Computed values

## W substituting for Al at the Σ3 (112)[1-10] symmetric tilt grain boundary in CsCl-type RhAl, one solute atom per 0.87 nm²
RPBE results
remark: not checked against measurements
ΔE_seg for the lowest-energy segregation site, bulk RhAl substitutional reference (negative = attractive): -0.82 eV